| formula | space group | method | remark | Rb$_{4}$Br$_{3}$I–Cs$_{4}$Br$_{3}$I mixing energy (Cmmm endmembers as reference) [meV/atom] |
|---|---|---|---|---|
| Cs$_{2}$Rb$_{2}$Br$_{3}$I | Cmmm | r²SCAN+D3(BJ)-ATM | doubtful: it includes the strain energy of another functional's geometry | 7.956 |